Calculated properties

transition-state theory with Eckart tunneling on r²SCAN-D4//ωB97X-D3(BJ) predicts that the gas-phase ligand exchange SiHCl3 + Si(CH3)3(N(CH3)2) → SiHCl2N(CH3)2 + SiCl(CH3)3 (remark: not checked against measurements; part of the path wasn't followed, so the barrier may be higher) has a log10 k at 100 °C (high-pressure limit, k in cm³ molecule⁻¹ s⁻¹) of -30.5, a log10 k at 200 °C (high-pressure limit, k in cm³ molecule⁻¹ s⁻¹) of -27.6, a log10 k at 300 °C (high-pressure limit, k in cm³ molecule⁻¹ s⁻¹) of -25.8 and a log10 k at 400 °C (high-pressure limit, k in cm³ molecule⁻¹ s⁻¹) of -24.4. harmonic transition-state theory on RPBE//rev-vdW-DF2 predicts that the reaction IrCl(CO)₃* → IrCl(CO)₂* + CO* on the Al/Ir termination of IrAl(110) precovered by Cl at 5.9 per nm² (1.02 nm² cell) (remark: the layer rearranges into a higher form than its reference, and a lower one may exist; an adsorbed state may be short-lived; the surface itself rearranges; may be too fast, as any rise to the separated fragments isn't counted; further bonds break past the saddle; the reactant is unbound in this method, so this means little) has a log10 of the rate constant of the forward reaction in s⁻¹ at 200 °C of 8.7, a log10 of the rate constant of the forward reaction in s⁻¹ at 300 °C of 9.4 and a log10 of the rate constant of the forward reaction in s⁻¹ at 400 °C of 9.9. r²SCAN ΔSCF gives Mg on Ga's site next to interstitial Be in wurtzite GaN (P63mc) (charge +1, atom: Mg with 4 N at 1.95 to 2.11 Å and 1 Be at 2.26 Å, part of the defect) (remark: such values missed their lab check, which had only other elements; the frozen core may make Mg's shifts 10 to 20% too large) a Mg 2p core-level shift with respect to Mg_Ga in the -1 charge state of 1.29 eV, an initial-state contribution to the Mg 2p core-level shift relative to substitutional Mg on the Ga site in charge state -1 of 1.33 eV and a final-state screening term in ΔEB(Mg 2p) relative to Mg_Ga(q = -1) of -0.04 eV. transition-state theory with Eckart tunneling on r²SCAN-D4//ωB97X-D3(BJ) predicts that the gas-phase reaction Si(OCH3)3(CH2CH2CH3) + cyclo[NHSiH2NHSiH2] → Si(OCH3)2(CH2CH2CH3)(NHSiH2NHSiH2OCH3) (second reactant: a molecular model of a silazane ring of two Si; surface modeled: silicon nitride) (remark: not checked against measurements; a structure keeps a stray imaginary mode; a lower saddle may exist) has a log10 k at 100 °C (high-pressure limit, k in cm³ molecule⁻¹ s⁻¹) of -20.7, a log10 k at 200 °C (high-pressure limit, k in cm³ molecule⁻¹ s⁻¹) of -20.0, a log10 k at 300 °C (high-pressure limit, k in cm³ molecule⁻¹ s⁻¹) of -19.5 and a log10 k at 400 °C (high-pressure limit, k in cm³ molecule⁻¹ s⁻¹) of -19.1. PBEsol ΔSCF on r²SCAN+rVV10 geometries predicts that an O atom (in C4H12NO3Si; bonded to 2 O; accepting an H bond from O) of the adsorbed product of the step O-SiH2(NEt2)* + O3 → O-SiH2(NEtCHMe-OOOH)* (earlier: SiH2(NEt2)2 binds at O-H and loses NEt2 as HNEt2) on silanol-terminated SiO₂ (α-cristobalite, (101) face) with 4.9 single ≡Si–OH sites per nm² (coverage 0.61 per nm²) (remark: not checked against measurements; the product may have lower forms; less sure, as electrons probably drifted into a level that the hole pulls down) has a core-level O 1s binding-energy shift relative to O bonded to 2 O in gaseous O₃ of -6.60 eV. HSE06 at r²SCAN's lattice gives the N_O-Zr_In associate in c-indium sesquioxide (charge 0, C1 symmetry) a nitrogen–zirconium bond distance in the defect center of 2.069 Å. ωB97M-V/C-PCM//B3LYP-D4 predicts that HF-induced splitting of WO₂(OH)-OWO₂OH (WO₃ model cluster) at its W–O bond under aqueous conditions (3 further explicit waters, etchant at 1 mol/L, a path on which the metal first binds the new group) (remark: this method missed its lab check; the metal has fewer neighbors than in many solids, so may react far more easily than its film; the metal may hold too few waters; ωB97M-V's barriers on metals are below measured ones; forms with a further bridge, which can be much lower, were left out) has an overall free-energy barrier ΔG‡ (25 °C, largest climb from the reactants or any earlier minimum) of 73.4 kJ mol⁻¹ and a base-10 logarithm of the per-bond Eyring rate in s⁻¹ at 25 °C and an etchant concentration of 1 mol L⁻¹ of -0.1. r²SCAN ΔSCF on r²SCAN+rVV10 geometries predicts that an O atom (bonded to H and Si, and to Ir of the surface) of intact adsorbed SiMe3(OH) on clean (111) surface of iridium (coverage 0.98 per nm²) (remark: its lab check passed, but had no case like this) has an EB(O 1s) (EF = 0, calibrated to one experimental line) of 532.17 eV. r²SCAN+rVV10 predicts that an Al atom (bonded to C and 2 Cl, and to O of the surface) of intact adsorbed AlMeCl2 on 0.25 ML O(hcp)/Ru(0001)-(2×2) (coverage 0.99 per nm²) has an Al–C bond length of 1.92 Å, an Al–Cl bond length of 2.27 Å, a bond length between adsorbate Al and surface O of 1.77 Å and a perpendicular height above the outermost heavy atom of the adsorbate-free substrate of 1.7 Å. PBEsol ΔSCF on r²SCAN+rVV10 geometries gives a surface Ge atom (bonded to 3 Ge, and to C of the adsorbate; level with the adsorbate-free surface's top heavy atom) beside the adsorbed product of the step Ge-H* + ZnEt2 → Ge-Et* + ZnHEt on hydrogen-passivated Ge(100)-2×1 surface with a single H on every dimer atom (coverage 0.78 per nm²) (remark: a 3p hole stands in for the 3d one; the product may have lower forms) an EB(Ge 3d5/2) (adsorbate-free surface E_vac = 0, calibrated to one experimental line) of 33.76 eV and a binding energy offset of the germanium 3d5/2 photoemission peak from the substrate's own peak of 0.06 eV. detailed balance with unit sticking on rev-vdW-DF2 predicts that cyclo[CH₂CH₂CH₂CH₂CH₂] adsorbed on Sc/Si-terminated ScSi(010) (axes c < a < b) (remark: this method missed its lab check on binding energies) has a log10 of the thermal desorption rate constant k_des in s⁻¹ at 200 °C of 11.3, a log10 of the thermal desorption rate constant k_des in s⁻¹ at 300 °C of 12.2 and a log10 of the thermal desorption rate constant k_des in s⁻¹ at 400 °C of 12.8. r²SCAN+rVV10//rev-vdW-DF2 gives the reaction Al(C₂H₅)₃* → Al(C₂H₅)₂* + C₂H₅* on Al-terminated Al₃Ta(110) whose surface already holds 7.2 CH₃ per nm² (1.4 nm² cell) (remark: the same calculation in rev-vdW-DF2 missed its lab check on clean surfaces' barriers; it may split as it lands; the layer has a lower arrangement that the search missed; only an estimate, as no saddle converged) an energy barrier for the surface reaction from the adsorbed initial state of 1.65 eV. r²SCAN+rVV10 gives Ga-doped rutile TiO₂ with 2 Ga replacing Ti and 1 O vacancy per 8 formula units (lowest arrangement found, (110) film clamped to the lattice of SnO2, space group P1, the ideal rutile cell's axes a ≤ b) (remark: this method missed its lab check; for one orientation of the dopants; the film keeps a shear from its dopants' order; the cell is polar, so this may be a frozen ferroelectric's response; r2SCAN+rVV10 missed a lab check of how strain shifts anatase's soft mode; undoped rutile TiO2 comes out much too soft) a frequency of the c-polarised soft phonon of 237 cm⁻¹, a fraction of the a-axis ionic permittivity due to the soft mode of 0.10 and a relative contribution of the soft mode to the lattice dielectric constant along c of 0.21. DD-r²SCAN + one-dimensional multiphonon theory with HSE06 coupling gives the Se_O defect in monoclinic zirconium oxide (on the O site with 3 Zr neighbours at a mean 2.09 Å, net spin 0 μB at charge +4 and 1 μB at charge +3, in a metastable form at charge +4) (remark: it has rearranged away from the named sites; one charge is never the lowest (negative U); the host also self-traps holes; the repulsion is overstated; such values missed their lab check badly, and real capture can be far faster) a σp (direct multiphonon, 300 K, q = +3) of 8.3e-22 cm². r²SCAN+rVV10 gives wurtzite-structure Zn₀.₆₇Mg₀.₃₃O with 4.17% of its cation sites occupied by Be (stress-free, one quasi-random Zn30Mg16Be2O48 cell) an effective coordination number of Zn of 4.0, a mean Zn bond length of 1.969 Å, an effective coordination number of Mg of 4.0, a mean Mg bond length of 1.959 Å, an effective coordination number of Be of 4.0 and a mean Be bond length of 1.705 Å. r²SCAN+rVV10 predicts that a gain peak (mostly the bend of CH bonded to two C and Ru) in the infrared difference spectrum (after less before, reacting groups only, field normal to the surface, 20 cm-1 line width) of the step Si-H* + Ru(EtCp)(dmpd) → Si-Ru(EtCp)* + Hdmpd (dmpd = 2,4-dimethylpentadienyl) on H-passivated Si(100)-2×1 surface made up of H–Si–Si–H dimers (1.2 nm² cell) (remark: not checked against measurements; the product may have lower forms) has an IR intensity gain per cell, expressed as a single line of equal peak height of 5.3 km/mol. rev-vdW-DF2 gives the reaction MoBr4* + SiI3* → MoBr3* + SiBrI3* on Mo/Si-terminated tetragonal MoSi2(110) a TS Mo···Br distance (bond cleavage) of 3.57 Å, a r(Br···Si) of the newly forming bond in the transition structure of 2.73 Å, a magnitude of the TS imaginary frequency with the slab atoms held fixed of 52 cm⁻¹, a net Bader charge of the adsorbate at the transition state of -1.37 e and a change in forward activation energy on including zero-point energy of -0.01 eV. RPBE gives the hcp Ru(0001) / 1 atomic plane of rock-salt TiN(001) / hcp Ru(0001) junction (listed from the bottom up, matched at 16:11:16 surface cells, strained by up to 2.1%, each crystal's close-packed rows turned from the last one's by 4° then 4°) (remark: the same calculation in r2SCAN missed its lab check; an idealized interface; a layer is distorted or partly rebuilt; a lower structure may exist) a work of adhesion of the interface between the lower Ru and the TiN layer of 1.83 J/m2. r²SCAN with HSE06 band edges predicts that the Co_Hf defect in tetragonal hafnium dioxide (remark: less sure for a partly filled d or f shell; the host's gap may be too narrow; this method missed its lab check) has a (-4/-2) charge transition level above the VBM of 5.11 eV and a (-4/-2) charge transition level below the CBM of 1.25 eV. HISS predicts that gallium on the silicon site near the interface of Si₃N₄ on polar-face GaN (2.6 Å into the amorphous Si3N4 from interface 1, the Ga face, (0001), of GaN against Si3N4, at a site bonded to 4 N) (remark: one site in one model; shallow levels aren't counted; the defect moves or rebonds away from this site) has a lowest-energy charge state with the Fermi level at the GaN valence band edge of 0.00 e and an equilibrium charge state with EF at the conduction band edge of GaN of -1 e. r²SCAN + one-dimensional multiphonon theory with HSE06 coupling predicts that the Ga_Al-Hᵢ associate in corundum (aluminium oxide) (net spin 0 μB at charge +1 and 1 μB at charge 0, in a metastable form at charge +1) (remark: one charge is never the lowest (negative U); the carrier changes its orbital on the way; one vibration describes it poorly; from an extrapolated curve; other routes probably dominate; such values missed their lab check badly, and real capture can be far faster) has a direct nonradiative multiphonon electron capture cross section at T = 300 K, initial charge state +1 of 7.9e-19 cm². HSE06 gives a complex of an As-for-Si substitution and a vanadium-for-Si substitution in 4H-carborundum (4H polytype, charge +1, spin 1/2, on the hexagonal site of Si and the quasi-cubic site of Si, about Cs symmetry, nucleus: C with 3 Si at 1.86 to 1.89 Å and 1 V at 1.94 Å, 1.94 Å from the atom with the most spin, mean of 2 alike) an isotropic ¹³C hyperfine coupling constant of -18.4 MHz, a dipolar ¹³C hyperfine coupling constant T (A∥ = a_iso + 2T) of 0.94 MHz, a spin density integrated over the atom's Voronoi cell of -0.025 electrons, a site-projected net spin of s character (PAW sphere) of -0.003 electrons and an integrated p spin density inside the atomic PAW sphere of -0.023 electrons. ωB97M-V/SMD//B3LYP-D4 with 12 explicit outer waters predicts that [WOCl(OH)₄]2− in water (octahedral, doublet) has a total IAO charge of the explicit outer hydration shell of -0.56 e. PBEsol ΔSCF on r²SCAN+rVV10 geometries gives a Mo atom (bonded to 6 C, and to 2 Cu of the surface) of intact adsorbed Mo(CO)6 on bare Cu₂O (111) substrate (coverage 0.81 per nm²) (remark: not checked against measurements; another termination may be more stable; the surface is metastable, as it has a lower form; partly dissociated, with a bond stretched by over 18%; includes a rearrangement of the slab; a bond of the surface opens; less sure, as electrons probably drifted into a level that the hole pulls down; less sure for a transition metal in a compound) a Mo 3d5/2 binding energy shift referenced to Mo bonded to 6 C in gaseous molybdenum hexacarbonyl of -1.05 eV. PBEsol on r²SCAN+rVV10 geometries predicts that a polar Pca2_1 HfO₂(001) slab between the (110) faces of two molybdenum electrodes shorted together (8 cation planes thick, bcc Mo strained to fit the film, abrupt single-domain model, polarization counted from cubic fluorite, with 1/2 O added and 1/2 H added for each outermost cation at its top interface) (remark: not checked against measurements) has an average electron barrier of the two contacts, poled up minus poled down of -0.32 eV and a Eup − E_down per unit area of -0.04 J/m2. HSE06 ΔSCF on r²SCAN+rVV10 geometries gives a Cl atom (bonded to 2 La of the surface; accepting an H bond from O) of reacted HCl (split into Cl (on La) and H (on O)) on pristine hexagonal La₂O₃(0001) (coverage 0.83 per nm²) (remark: its lab check passed, but had no case like this; other products may be lower; a little less sure, as it converged slowly) an EB(Cl 2p3/2) (adsorbate-free surface E_vac = 0, calibrated to one experimental line) of 202.52 eV. HISS gives the oxygen vacancy with 2 neighboring O replaced by 2 N near the interface between amorphous SiO₂ and amorphous InGaZnO₄ (model 2) (2.3 Å into the amorphous InGaZnO4 from interface 1) (remark: one site in one model; the glass itself may hold the carrier; involves a charge at which two N have bonded as N2 or its anion; the defect moves or rebonds away from this site; an unsure charge correction; its depth differs with its charge; the same calculation in HSE06 missed its lab check) a trap energy ET − EV for the +6/+5 transition, with respect to the a-InGaZnO₄ valence band of 2.92 eV. HSE06-D3(BJ)//r²SCAN+rVV10 gives the reaction Ga* + 3 F* + 2 SiI4(g) → GaFI2(g) + 2 SiFI3(g) at the added Ga atom (originally bonded to 6 F) on GaF₃(01-12) with an extra GaF₃ formula unit (2.01 nm² cell) (remark: r2SCAN+rVV10 missed its lab check on which materials etch) an overall reaction energy per removed atom of 0.35 eV. ωB97M-V//r²SCAN+rVV10 gives the reaction SiH4(g) → SiH3* + H* (dissociative adsorption) at two atoms of one trimer (bare As and bare As) on clean GaAs(111)B-2×2 (1.66 nm² cell) (remark: not checked against measurements) a ΔE_ads before reaction (negative if bound) of -0.31 eV. transition-state theory on HSE06-D3(BJ)//r²SCAN+rVV10 with a CCSD(T) cluster correction predicts that the reaction N-H* + BMe3 → N-BMe2* + CH4 (first ligand exchange) on β-Si₃N₄(0001) slab with 6.0 NH₂ and 6.0 NH surface sites per nm² (1.50 nm² cell) (remark: r2SCAN+rVV10 missed its lab check on barriers) has a decadic logarithm of the unimolecular rate constant (s⁻¹) for reaction of the adsorbed complex at 300 °C of -0.8 and a decadic logarithm of the unimolecular rate constant (s⁻¹) for reaction of the adsorbed complex at 400 °C of 1.4. r2SCAN predicts that an additional Fe atom in carbon-doped oxide (SiCOH) with one methyl per Si atom (charge +2, mean over cells' lowest sites) (remark: the glass is a bond-switching model) has a Bader partial charge of iron of 1.47 e and a total spin moment M_tot of 4 μ_B. r²SCAN with HSE06 band edges predicts that Au on Li's site in ferroelectric LiNbO3 (R3c) (in the growth that favours it most, with chemical potentials relative to the elements of 0 eV for Au and -3.24 eV for Li) (remark: an unsure finite-size correction; not checked against measurements) has an E_form at the VBM (q = +4) of -6.34 eV.